Computed values

PTa (I4₁md, tetragonal), -1.6% biaxial strain in the (001) plane by PBEsol => lowest zone-center optical phonon frequency (negative if imaginary) 145.2 cm-1
VRh (Cmmm), +4.5% biaxial strain in the (100) plane by HSE06 => average DOS within approximately ±0.2 eV of the Fermi level 0.352 states/eV per atom, ⟨v_F⟩ 2.933 10⁵ m/s, strain energy per atom 73.54 meV/atom, average in-plane stress (tensile positive) 17.96 GPa